1. cubic yttrium oxide (Ia-3), Sb-for-Y substitution (Sb_Y), Y sublattice position coordinated by 6 O atoms, mean separation 2.28 Å, total spin magnetization 0 μB (charge state 0), 1 μB (charge state -1), metastable state of the -1 defect: r2SCAN + one-dimensional multiphonon theory with HSE06 coupling (remark: one charge is never the lowest (negative U); from an extrapolated curve; other routes probably dominate; such values missed their lab check badly, and real capture can be far faster) direct multiphonon capture cross-section at 300 K (electron capture at charge 0) 7.2e-20 cm²
2. GaN (gallium nitride), In-for-Ga substitution paired with interstitial N (In_Ga–N_i), spin-polarized, total moment 1 μB at charge state +2 and 2 μB at charge state +1: DD-r2SCAN + one-dimensional multiphonon theory with HSE06 coupling (remark: the pair isn't bound at some charges; depends on where the coupling is taken; such values missed their lab check badly, and real capture can be far faster) direct multiphonon capture cross-section at 300 K (hole capture at charge +1) 3.4e-17 cm²
3. Ge (germanium), substitutional Ga paired with substitutional Ga (Ga_Ge–Ga_Ge), spin-polarized, total moment 1 μB at charge state -1 and 0 μB at charge state -2: HISS + one-dimensional multiphonon theory with HSE06 coupling (remark: the pair isn't bound at some charges; from an extrapolated curve; other routes probably dominate; near or past the s-wave limit, so it only shows fast capture; such values missed their lab check badly, and real capture can be far faster) direct multiphonon capture cross-section at 300 K (hole capture at charge -2) 1.2e-13 cm²
4. MgO (magnesium oxide), Cr-for-Mg substitution (Cr_Mg), spin-polarized, total moment 2 μB at charge state +2 and 3 μB at charge state +1: DD-r2SCAN + one-dimensional multiphonon theory with HSE06 coupling (remark: the carrier changes its orbital on the way; from an extrapolated curve; other routes probably dominate; such values missed their lab check badly, and real capture can be far faster) direct multiphonon capture cross-section at 300 K (hole capture at charge +1) 1.7e-22 cm²
5. rutile TiO2 (P42/mnm), Cu on Ti's site, net spin 3 μB at charge 0 and 2 μB at charge -1: HISS + one-dimensional multiphonon theory with HSE06 coupling (remark: the same atoms are lower as another defect; a real capture probably passes through an excited state; depends on the cell's size; the host also self-traps holes; from an extrapolated curve; other routes probably dominate; near or past the s-wave limit, so it only shows fast capture; such values missed their lab check badly, and real capture can be far faster) direct multiphonon capture cross-section at 300 K (hole capture at charge -1) 1.8e-14 cm²
6. β-Si3N4 (P63/m), Ti on Si's site next to interstitial H, net spin 0 μB at charge +1 and 1 μB at charge 0, in a metastable form at charge 0: HISS + one-dimensional multiphonon theory with HSE06 coupling (remark: other routes probably dominate; depends on where the coupling is taken; such values missed their lab check badly, and real capture can be far faster) direct multiphonon capture cross-section at 300 K (hole capture at charge 0) 1e-22 cm²
7. monoclinic HfO2 (P21/c), C on O's site next to La on Hf's site, on the O site with 4 Hf neighbours at a mean 2.20 Å, net spin 0 μB at charge -1 and 1 μB at charge -2, in a metastable form at charge -1: r2SCAN + one-dimensional multiphonon theory with HSE06 coupling (remark: a lower electronic state was found; the host also self-traps holes; other routes probably dominate; depends on where the coupling is taken; such values missed their lab check badly, and real capture can be far faster) direct multiphonon capture cross-section at 300 K (hole capture at charge -2) 2.4e-18 cm²
8. 4H-silicon carbide, As-for-Si substitution paired with an interstitial H atom (As_Si–H_i), quasi-cubic (k) Si site, total magnetic moment 1 μB for q = +1 and 0 μB for q = 0, metastable configuration for q = 0: HSE06 + one-dimensional multiphonon theory (remark: one charge is never the lowest (negative U); such values missed their lab check badly, and real capture can be far faster) direct multiphonon capture cross-section at 300 K (hole capture at charge 0) 2.1e-16 cm², direct multiphonon capture cross-section at 150 K (hole capture at charge 0) 1.8e-16 cm², direct multiphonon capture cross-section at 450 K (hole capture at charge 0) 3.3e-16 cm², direct multiphonon capture coefficient at 300 K (hole capture at charge 0) 2e-09 cm³/s, activation energy of the capture cross-section near 300 K (hole capture at charge 0) 0.02 eV
9. HfZrO4 (Pc), Ge on Hf's site, net spin 1 μB at charge +1 and 0 μB at charge 0: HISS + one-dimensional multiphonon theory with HSE06 coupling (remark: the carrier changes its orbital on the way; the host also self-traps holes; from an extrapolated curve; near or past the s-wave limit, so it only shows fast capture; such values missed their lab check badly, and real capture can be far faster) direct multiphonon capture cross-section at 300 K (hole capture at charge 0) 1.6e-14 cm²
10. InGaZnO4 (P2/m), Al on Zn's site next to a vacancy of In, with its cations ordered, on the In site with 6 O neighbours at a mean 2.19 Å, net spin 2 μB at charge 0 and 1 μB at charge -1: HISS + one-dimensional multiphonon theory with HSE06 coupling (remark: one charge is never the lowest (negative U); the same atoms are lower as another defect; the spin is unsure; from an extrapolated curve; such values missed their lab check badly, and real capture can be far faster) direct multiphonon capture cross-section at 300 K (electron capture at charge 0) 1.8e-18 cm²
11. sinoite (disilicon dinitride oxide), Mn-for-Si substitution (Mn_Si), spin-polarized, total moment 3 μB at charge state 0 and 4 μB at charge state -1: r2SCAN + one-dimensional multiphonon theory with HSE06 coupling (remark: from an extrapolated curve; other routes probably dominate; such values missed their lab check badly, and real capture can be far faster) direct multiphonon capture cross-section at 300 K (hole capture at charge -1) 6.1e-16 cm²
12. ZnTe (zinc telluride), Sn-for-Zn substitution (Sn_Zn), spin-polarized, total moment 1 μB at charge state +1 and 0 μB at charge state 0: HSE06 + one-dimensional multiphonon theory (remark: other routes probably dominate; such values missed their lab check badly, and real capture can be far faster) direct multiphonon capture cross-section at 300 K (electron capture at charge +1) 4.3e-24 cm², direct multiphonon capture cross-section at 450 K (electron capture at charge +1) 2.8e-21 cm², direct multiphonon capture coefficient at 300 K (electron capture at charge +1) 1.5e-16 cm³/s
13. Si (silicon), substitutional As paired with an interstitial Cl atom (As_Si–Cl_i), spin state with total moment 1 μB for defect charge +1 and 0 μB for defect charge 0, metastable form of the defect at charge +1: DD-r2SCAN + one-dimensional multiphonon theory with HSE06 coupling (remark: it has rearranged away from the named sites; one charge is never the lowest (negative U); such values missed their lab check badly, and real capture can be far faster) direct multiphonon capture cross-section at 300 K (hole capture at charge 0) 5e-15 cm²
14. quartz (silica) (P3221), Ag-for-Si substitution (Ag_Si), spin-polarized, total moment 2 μB at charge state +1 and 1 μB at charge state 0: HSE06 + one-dimensional multiphonon theory (remark: the same atoms are lower as another defect; a real capture probably passes through an excited state; other routes probably dominate; such values missed their lab check badly, and real capture can be far faster) direct multiphonon capture cross-section at 300 K (hole capture at charge 0) 2.3e-17 cm², direct multiphonon capture cross-section at 150 K (hole capture at charge 0) 3.3e-17 cm², direct multiphonon capture cross-section at 450 K (hole capture at charge 0) 1.9e-17 cm², direct multiphonon capture coefficient at 300 K (hole capture at charge 0) 1.3e-10 cm³/s, activation energy of the capture cross-section near 300 K (hole capture at charge 0) -0.01 eV
15. theta-alumina (C2/m), Si-for-Al substitution (Si_Al), 4-coordinate Al site, mean Al–O bond length 1.77 Å, spin-only moments 0 μB (charge +1) and 1 μB (charge 0): DD-r2SCAN + one-dimensional multiphonon theory with HSE06 coupling (remark: one charge is never the lowest (negative U); from an extrapolated curve; other routes probably dominate; such values missed their lab check badly, and real capture can be far faster) direct multiphonon capture cross-section at 300 K (electron capture at charge +1) 4.1e-15 cm²
16. β-gallium oxide (C2/m), Zr-for-Ga substitution paired with a Ga vacancy (Zr_Ga–V_Ga), at Ga sites with 4 O neighbors (average 1.84 Å) and 4 O neighbors (average 1.84 Å), spin moment 2 μB in the +2 charge state and 1 μB in the +1 charge state: DD-r2SCAN + one-dimensional multiphonon theory with HSE06 coupling (remark: the same atoms are lower as another defect; one charge is never the lowest (negative U); the pair isn't bound at some charges; the carrier changes its orbital on the way; one vibration describes it poorly; from an extrapolated curve; other routes probably dominate; such values missed their lab check badly, and real capture can be far faster) direct multiphonon capture cross-section at 300 K (electron capture at charge +2) 4.4e-18 cm²
17. wurtzite ZnO (P63mc), Sn on Zn's site next to interstitial H, net spin 1 μB at charge +2 and 0 μB at charge +1: r2SCAN + one-dimensional multiphonon theory with HSE06 coupling (remark: one charge is never the lowest (negative U); the pair isn't bound at some charges; such values missed their lab check badly, and real capture can be far faster) direct multiphonon capture cross-section at 300 K (hole capture at charge +1) 1.1e-20 cm²
18. C (carbon) (Fd-3m), substitutional W (W_C), spin-polarized, total moment 2 μB at charge state 0 and 1 μB at charge state -1: r2SCAN + one-dimensional multiphonon theory with HSE06 coupling (remark: from an extrapolated curve; other routes probably dominate; such values missed their lab check badly, and real capture can be far faster) direct multiphonon capture cross-section at 300 K (electron capture at charge 0) 1.4e-22 cm²
19. CdTe (cadmium telluride), Ge-for-Cd substitution (Ge_Cd), spin-polarized, total moment 1 μB at charge state +1 and 0 μB at charge state 0: r2SCAN + one-dimensional multiphonon theory with HSE06 coupling (remark: other routes probably dominate; such values missed their lab check badly, and real capture can be far faster) direct multiphonon capture cross-section at 300 K (electron capture at charge +1) 3.4e-15 cm²
20. monoclinic ZrO2 (P21/c), Ba on Zr's site, net spin 1 μB at charge +1 and 0 μB at charge 0: DD-r2SCAN + one-dimensional multiphonon theory with HSE06 coupling (remark: the same atoms are lower as another defect; the host also self-traps holes; from an extrapolated curve; near or past the s-wave limit, so it only shows fast capture; such values missed their lab check badly, and real capture can be far faster) direct multiphonon capture cross-section at 300 K (hole capture at charge 0) 5.8e-14 cm²
21. tetragonal SrTiO3 (I4/mcm), Ag on Ti's site, net spin 2 μB at charge -1 and 1 μB at charge -2: HSE06 + one-dimensional multiphonon theory (remark: the carrier changes its orbital on the way; depends on the cell's size; may include a distortion of the host itself; from an extrapolated curve; depends on where the coupling is taken; such values missed their lab check badly, and real capture can be far faster) direct multiphonon capture cross-section at 300 K (electron capture at charge -1) 4.7e-17 cm², direct multiphonon capture cross-section at 150 K (electron capture at charge -1) 2.4e-17 cm², direct multiphonon capture cross-section at 450 K (electron capture at charge -1) 8.4e-17 cm², direct multiphonon capture coefficient at 300 K (electron capture at charge -1) 5.4e-10 cm³/s, activation energy of the capture cross-section near 300 K (electron capture at charge -1) 0.03 eV
22. zircon (ZrSiO4), Zr vacancy (V_Zr), spin-polarized, total moment 1 μB at charge state -3 and 0 μB at charge state -4: HSE06 + one-dimensional multiphonon theory (remark: one charge is never the lowest (negative U); the carrier changes its orbital on the way; from an extrapolated curve; near or past the s-wave limit, so it only shows fast capture; such values missed their lab check badly, and real capture can be far faster) direct multiphonon capture cross-section at 300 K (hole capture at charge -4) 6e-13 cm², direct multiphonon capture cross-section at 150 K (hole capture at charge -4) 1e-12 cm², direct multiphonon capture cross-section at 450 K (hole capture at charge -4) 4.6e-13 cm², direct multiphonon capture coefficient at 300 K (hole capture at charge -4) 3.6e-06 cm³/s, activation energy of the capture cross-section near 300 K (hole capture at charge -4) -0.02 eV
23. AlAs (aluminum arsenide), As vacancy (V_As), spin-polarized, total moment 0 μB at charge state +1 and 1 μB at charge state 0: DD-r2SCAN + one-dimensional multiphonon theory with HSE06 coupling (remark: one charge is never the lowest (negative U); the carrier changes its orbital on the way; from an extrapolated curve; other routes probably dominate; such values missed their lab check badly, and real capture can be far faster) direct multiphonon capture cross-section at 300 K (electron capture at charge +1) 2.8e-18 cm²
24. InP (indium phosphide), antisite In on the P sublattice (In_P), spin-polarized, total moment 2 μB at charge state +2 and 3 μB at charge state +1: DD-r2SCAN + one-dimensional multiphonon theory with HSE06 coupling (remark: the spin is unsure; such values missed their lab check badly, and real capture can be far faster) direct multiphonon capture cross-section at 300 K (hole capture at charge +1) 4.6e-15 cm²